compound & space group & case & functional & density of states within about 0.4 eV of the Fermi level [states/eV per atom] \\
\hline
Pt$_{2}$SnBi & P$\bar{6}$m2 & neutral nitrogen in an interstitial position (N$_{i}$), 32-atom host supercell & HSE06 & 0.332 \\